Calculated properties

gas-phase reaction Cu(acac)(CNMe) → Cu(acac) + CNMe, CNMe: methyl isocyanide, acac: acetylacetonato
functional: a collision-limit estimate on ωB97M-V//PBE0-D3(BJ)
remark: not checked against measurements
log10(k∞,max/s⁻¹) at 200 °C: -0.3
log10(k∞,max/s⁻¹) at 300 °C: 2.8
log10(k∞,max/s⁻¹) at 400 °C: 4.9

cubic BN in F-43m, #216, PKA on the N sublattice, 4-fold coordinated by B, 184 atoms in the cell, 0 K, knock-on direction ≈3° from [-1-1-1] and 3° from an outward bond vector, B atom 1.6 Å ahead and 0.1 Å off that line, one run with recoil energy 97.2 eV
functional: r2SCAN molecular dynamics
recoil atom displacement after 2.48 fs: 0.85 Å
recoil atom displacement after 3.53 fs: 1.04 Å
recoil atom displacement after 5.2 fs: 1.11 Å
recoil atom displacement after 7.71 fs: 1.14 Å
recoil atom displacement after 11.39 fs: 1.14 Å
recoil atom displacement after 17.09 fs: 1.09 Å

the reaction SiIN(CH3)2* → SiN(CH3)2* + I* on Si-terminated Mo5Si3(110)
functional: rev-vdW-DF2
remark: not checked against measurements
reaction energy for separately adsorbed reactants and products: -0.83 eV

a free-standing (011) film of 8 cation layers cut from polar orthorhombic (Pca21) ZrO2, polar axis c, with 1 × (O replaced by NH) on each face per 38 Å² cell
functional: r2SCAN+rVV10
remark: not checked against measurements; includes the effect of the field from its faces' net charge; the bare film is only metastable; it may have no barrier to the lower form; only metastable
ΔE_rxn of the bare slab with NH3, evolving H2O, per O exchanged for NH (negative if exothermic): 1.105 eV

the reaction Ir(MeCp)(chd)* → Ir(chd)* + (MeCp)* on Ir(211) precovered with 1.6 (MeCp) per nm², 1.82 nm² cell, chd: 1,3-cyclohexadiene
functional: harmonic transition-state theory on optB88-vdW//rev-vdW-DF2
remark: the same calculation in rev-vdW-DF2 missed its lab check on clean surfaces' barriers; an adsorbate's ring lies on the surface, and has nearly left its metal; may be too fast, as any rise to the separated fragments isn't counted
log10(kf/s⁻¹) at 200 °C: 10.2
log10(kf/s⁻¹) at 300 °C: 10.8
log10(kf/s⁻¹) at 400 °C: 11.3

cubic Si in Fd-3m, #227, Ag interstitial at the perfect screw (0°) dislocation, Burgers vector 1/2⟨110⟩, line along ⟨110⟩, core structure: glide set, reconstructed with a double period, one defect per 15.4 Å of line
functional: dielectric-dependent r2SCAN hybrid on r2SCAN geometries
remark: the same calculation in r2SCAN missed its lab check; the clean core has a lower form, which was corrected for
segregation energy to the dislocation for charge state +1, sign chosen so that positive means attraction: 1.48 eV

B–N bond breaking in the BN model cluster B(NH2)2–NHB(NH2)2 by H3O⁺ acid hydrolysis in water, 3 extra explicit H2O, [etchant] = 1 M, associative pathway
functional: ωB97M-V/SMD//B3LYP-D4
remark: this method missed its lab check; the change with temperature is unreliable; probably overstates the barrier, as another protonated group would leave first
Gibbs free energy barrier at 80 °C (largest rise from the reactants or any preceding minimum): 50.3 kJ mol⁻¹
log10(k_Eyring/s⁻¹) per bond at 80 °C with 1 mol/L etchant: 5.4
Gibbs free energy barrier at 160 °C (largest rise from the reactants or any preceding minimum): 52.3 kJ mol⁻¹
log10(k_Eyring/s⁻¹) per bond at 160 °C with 1 mol/L etchant: 6.6

hydroxylated monoclinic HfO2(-111) surface (2.3 terminal OH/nm², 2.3 bridging OH/nm²), F atom (bonded to Si, and to Hf of the surface) of intact adsorbed SiF2, θ = 0.76 nm⁻²
functional: r2SCAN on r2SCAN+rVV10 geometries
ground-state Bader charge of F: -0.86 e
Bader charge of F with the core hole (hole charge included): -0.07 e
screening electrons gained by the adsorbate with the core hole (Bader count, which overstates charge transfer): 0.23

cuprite (Cu2O), Zn at the Cu position next to H in an interstitial position (Zn_Cu–H_i), charge 0, C1 but nearly Cs symmetry, local vibrational mode: the highest of 3, mainly a stretch of Zn-H
functional: PBEsol at r2SCAN's lattice
remark: the structure may be metastable in r2SCAN
harmonic wavenumber: 1437 cm^-1

InP, Sn at the In position next to H in an interstitial position (Sn_In–H_i), charge 0, atom: Sn with 4 P at 2.61 to 3.11 Å, part of the defect
functional: PBEsol ΔSCF on r2SCAN geometries
remark: such values missed their lab check, which had only other elements; one k-point can split like atoms by about 0.3 eV
ΔEB(Sn 3d) relative to Sn_In (q = +1): -1.13 eV

amorphous In-Ga-Zn oxide (In:Ga:Zn = 2:1:2), O atom (of a hydroxyl; neighbours Zn at 1.98 Å (which has 4 O), In at 2.31 Å (5 O), In at 2.49 Å (5 O); H at 0.978 Å; 0.98 Å from the defect) at interstitial H (charge -1; as a hydroxyl; nearest metals Zn at 2.4 Å, In at 2.5 Å, Zn at 2.7 Å, In at 2.9 Å and In at 3.0 Å)
functional: LAK ΔSCF on r2SCAN geometries
remark: a learned potential made the glass; it may ionize in a larger cell; metals trap two of the electrons, and in HSE06 such forms are almost never as stable as charge +1; without the cell's charged background, about 0.2 eV higher per unit of positive charge
XPS chemical shift ΔEb of the O 1s level relative to its mean in the defect-free film: 1.05 eV

hydroxyl-terminated α-Al2O3(0001) (15.3 μ-OH/nm²), those unreacted O-H bonds that were held in place (19 per cell) around the step O-MoF5* + H2O → O-MoF4(OH)* + HF (earlier: MoF6 binds at O-H and loses F as HF), A_cell = 1.4 nm²
functional: finite-field PBEsol
remark: not checked against measurements; the product may have lower forms; each bond is taken as a local mode
total infrared stretching intensity after the reaction step, polarised perpendicular to the surface: 284 km/mol

fluorinated w-ZnO(10-10), 11.9 F nm⁻², C atom (bonded to 3 F and C; one of 2 alike) of intact adsorbed hexafluoroacetylacetone (enol), θ = 0.75 nm⁻²
functional: PBEsol ΔSCF on r2SCAN+rVV10 geometries
remark: its lab check passed, but had no case like this; the surface is metastable, as it has a lower form; at best metastable, as a reacted form is lower; a bond of the surface opens
C 1s binding energy (referenced to the vacuum level of the adsorbate-free surface, calibrated to one measured line): 298.61 eV

fluorinated anatase TiO2(101) with 5.2 terminal and 5.2 bridge-bonded F/nm², after 2:1 F-for-O substitution at 2.6 O/nm², reaction O(surface) + F2(g) → 2 F(surface) + 1/2 O2(g), A = 1.16 nm² per surface cell
functional: HSE06//r2SCAN+rVV10
remark: not checked against measurements; a rebuilt layer, which a real surface needn't reach
mean energy of reaction for building up this coverage from zero: -3.83 eV

4H-SiC in P63mc, #186, B at the Si position next to Cl at the C position (BSi–ClC), 4H polytype, C(h) and Si(k) sites, q = -1, S = 1/2, ~C1
functional: DD-PBE0 on HSE06 geometries
sum of B atomic spin populations: 0.00 electrons
sum of C atomic spin populations: 0.30 electrons
sum of Cl atomic spin populations: 0.02 electrons
sum of Si atomic spin populations: 0.68 electrons

amorphous Ga-Zn oxide (Ga:Zn = 2:1), Zn atom (bonded to 4 O; 3.88 Å from the defect) at an O vacancy with one H 2.5 Å away (charge -1; as H on metal; the missing O was bonded to 2 Ga and 2 Zn; the metals nearest to the vacant site are Zn at 1.6 Å, Ga at 2.1 Å, Ga at 2.2 Å, Zn at 2.4 Å and Ga at 3.6 Å)
functional: r²SCAN
remark: such values missed their lab check; a learned potential made the glass; metals trap two of the electrons
⁶⁷Zn NMR quadrupolar coupling parameter C_Q: -20.8 MHz
EFG asymmetry parameter η: 0.32

(CH3)3CNH2 adsorbed on Ru(0001) precovered with 1.9 (MeCp) per nm², 1.59 nm² cell
functional: rev-vdW-DF2
remark: this method missed its lab check on clean surfaces; the clean surface's cell may differ in width
ΔE_ads relative to the clean surface (positive = weaker adsorption): 0.32 eV

S-covered Ag(111) at a coverage of 10.4 S atoms/nm², starting from the clean surface, reaction H2S(g) → S(surface) + H2(g), A = 0.86 nm² per surface cell
functional: RPBE//r2SCAN+rVV10
remark: r2SCAN+rVV10 missed its lab check; a rebuilt layer, which a real surface needn't reach
mean energy of reaction for building up this coverage from zero: 0.08 eV

H loss from adsorbed CH3CH2I to give CH3CHI* and H* on Mo(110) after preadsorption of 2.3 C5H5 per nm², lateral cell area: 1.75 nm²
functional: RPBE//rev-vdW-DF2
remark: any barrier to entering the layer is left out; only an estimate, as no saddle converged; a reactant or product has no intact minimum; further bonds break past the saddle
transition-state energy referenced to the vapour-phase reactant: 0.69 eV

amorphous InGaO_x (In/Ga = 1/2), O atom (of a hydroxyl; neighbours Ga at 1.93 Å (which has 5 O), In at 2.41 Å (7 O); H at 0.971 Å; 0.97 Å from the defect) at interstitial H (charge +1; as a hydroxyl; nearest metals Ga at 2.3 Å, In at 2.7 Å, Ga at 3.1 Å, In at 3.3 Å and Ga at 3.3 Å), convolved with a 1 eV broadening function, energies calibrated on the observed peak of ZnO
functional: r2SCAN with a full core hole
remark: not checked against measurements; a learned potential made the glass
O K-edge absorption cross section at the 1st of 3 peaks: 1.69 Mb
O K-edge XANES peak height (absolute cross section, 2nd of 3 peaks): 0.94 Mb
photoabsorption cross-section σ at the 3rd of 3 O K-edge peaks: 0.47 Mb

Er-doped polar orthorhombic Hf0.5Zr0.5O2 (Pca2₁) with Er on 6.25% of cation sites and charge-compensating vacancies on 1.56% of O sites, (111) epitaxial film, biaxial strain of 0%, alloy modelled by one Hf15Zr15Er2O63 SQS, spatially uniform switching via a tetragonal structure
functional: GGA-PBEsol
remark: not checked against measurements
polarisation switching barrier: 45.9 meV per formula unit
energy difference between the reversed and initial states at fixed dopant positions: 13.4 meV per formula unit
spontaneous polarization Ps (half the switched charge along c): 49.7 μC/cm²

O vacancy in the interfacial region between Al2O3 and the As-terminated In0.5Ga0.5As(001) substrate, 5.2 Å inside the amorphous Al2O3 layer from interface 1, the top As-terminated (001) In0.5Ga0.5As face
functional: HSE06
remark: one site in one model; shallow levels aren't counted; a lower structure may be missing
lowest-energy charge state over the entire In0.5Ga0.5As bandgap: 2 e

O-atom transfer Ir(CH2CHCH2)(CO)3(g) + N2O(g) → IrO(CH2CHCH2)(CO)3(g) + N2(g)
functional: transition-state theory with Eckart tunneling on PW6B95-D3(BJ)//ωB97X-D3(BJ)
remark: the same calculation in ωB97M-V missed its lab check on rates; the pair may be trapped as a complex; a far lower saddle may exist
log10(k∞/cm³ molecule⁻¹ s⁻¹) at 100 °C: -38.8
log10(k∞/cm³ molecule⁻¹ s⁻¹) at 200 °C: -33.3
log10(k∞/cm³ molecule⁻¹ s⁻¹) at 300 °C: -29.7
log10(k∞/cm³ molecule⁻¹ s⁻¹) at 400 °C: -27.1

ordered Hf0.5Zr0.5O2 in P21, #4, Ag in an interstitial position (Ag_i), ordered alloy
functional: HSE06
shortest Ag–O separation, defect charge +3: 1.92 Å
shortest Ag–O separation, defect charge +2: 2.00 Å
shortest Ag–O separation, defect charge +1: 2.10 Å

Ca-doped polar orthorhombic Hf0.5Zr0.5O2 (Pca2₁) with Ca on 6.25% of cation sites and charge-compensating vacancies on 3.12% of O sites, in-plane lattice fixed to the polar phase's (001) plane at 0% biaxial strain, most stable orientation of this phase, one Hf15Zr15Ca2O62 special quasirandom structure
functional: r2SCAN+rVV10
cell volume divided by the number of cation sites: 33.84 Å³
mean in-plane stress (tensile positive): 0.0 GPa

amorphous InGaZnO_x (In/Ga/Zn molar ratio 3/2/1), O atom (of a hydroxyl; neighbours Zn at 2.14 Å (which has 5 O), In at 2.18 Å (5 O), In at 2.36 Å (6 O), In at 2.50 Å (6 O); H at 0.978 Å; 0.98 Å from the defect) at interstitial H (charge +1; as a hydroxyl; nearest metals In at 2.3 Å, In at 2.5 Å, In at 2.6 Å, Zn at 2.7 Å and In at 2.8 Å)
functional: HSE06 on r2SCAN geometries
remark: such values missed their lab check; a learned potential made the glass
C_Q(¹⁷O): -5.26 MHz
EFG asymmetry parameter η: 0.24

amorphous In-Ga-Zn oxide (In:Ga:Zn = 1:1:2), Zn atom (bonded to 4 O; 2.57 Å from the defect) at interstitial H (charge -1; as H on metal; nearest metals Ga at 1.6 Å, In at 2.2 Å, Zn at 2.6 Å, Zn at 2.7 Å and Ga at 3.6 Å)
functional: r²SCAN
remark: such values missed their lab check; a learned potential made the glass; usually not the lowest form at this charge; includes a lasting rearrangement of the glass
⁶⁷Zn NMR quadrupolar coupling parameter C_Q: -25.8 MHz
EFG asymmetry parameter η: 0.43

breakdown of Rh(CH2CHCH2)2(CH2CHCH) already adsorbed on rhodium (100) into Rh(CH2CHCH2)2* and CH2CHCH*
functional: RPBE//rev-vdW-DF2
remark: this method puts whole depositions too far uphill; a bond is so stretched that an adsorbate may be little more than its pieces
reaction energy for separately adsorbed reactants and products: -0.46 eV

hexagonal HfB2 in P6/mmm, #191, Ir at the B position (IrB)
functional: r²SCAN
remark: not checked against measurements; may not be converged with the cell's size
defect formation energy of dissolved Ir, chemical potentials fixed by bulk Ir and bulk B: 4.76 eV

N diffusion along the coincidence interface of Cu(111) with Ta-terminated WC-type TaN(0001), matched at 4:3 surface cells, rotated by 30°, TaN strained by -0.6% and -0.6%
functional: GGA-PBEsol
remark: the same calculation in r2SCAN missed its lab check; an idealized interface
diffusion barrier of interstitial N along [-101]: 0.78 eV
diffusion barrier of interstitial N along [1-21]: 0.78 eV

amorphous HfO2 on monolayer WSe2, O atom (bonded to 1 H at 0.97 Å and 3 Hf at 2.10 to 2.67 Å; bonded to the added H; 2.7 Å into the amorphous HfO2 from the interface) at interstitial H (charge +1; 1.7 Å into the amorphous HfO2 from the interface) in a stack
functional: PBEsol ΔSCF on HSE06+D3(BJ) geometries
remark: atoms' shifts narrowly missed their lab check; one small model of the interface; includes a wider rearrangement of the stack
ΔEB(O 1s) relative to the same atom in the defect-free system: 1.88 eV
initial-state part of the defect-induced O 1s BE shift (same atom, with vs. without the defect): 1.09 eV
final-state contribution to the O 1s core-level shift relative to the same atom without the defect: 0.79 eV

HfO2/SiO2 on Si(001), added B atom (bonded to 1 O at 1.36 Å and 2 Si at 2.05 Å; 1.0 Å into the Si from the Si/SiO2 interface at the channel's upper face) at a Si dangling bond (backed by two Si and one O) with B in place of the Si (charge 0; 1.0 Å into the Si from the Si/SiO2 interface at the channel's upper face) in a stack
functional: HSE06 ΔSCF
remark: atoms' shifts narrowly missed their lab check; one small model of the interface
B 1s BE (vs. Si VBM, calibrated to one measured peak): 189.60 eV